Computed values

orthorhombic Pca2₁ Hf<sub>0.5</sub>Zr<sub>0.5</sub>O<sub>2</sub>, (101) film with ε<sub>xx</sub> = ε<sub>yy</sub> = +3% in the film plane, one quasirandom Hf<sub>16</sub>Zr<sub>16</sub>O<sub>64</sub> supercell, monodomain, index 1 for the long axis, index 3 for the polarization direction relative to fluorite
functional: DFT (r2SCAN)
remark: not checked against measurements; functionals disagree widely
effective thin-film piezoelectric coefficient d<sub>33</sub>,f (substrate-clamped, along the surface normal): -2.74 pm/V

cell of 16 MgO formula units in the NaCl structure with 2 Be substituting for Mg, one quasi-random cell, (001) film clamped to the lattice of VN, space group P1, pseudocubic axes a ≤ b, single domain at 0 K and fixed strain
functional: DFT (PBEsol)
remark: the same calculation in r2SCAN+rVV10 missed its lab check; r2SCAN+rVV10 misses the rise in permittivity seen in real (Be,Mg)O films
average static dielectric constant: 11.0
static relative permittivity along the film normal: 13.2
static dielectric tensor component ε<sub>aa</sub>: 9.04
static permittivity in the b direction: 10.8
zero-frequency relative permittivity for E ∥ c: 13.2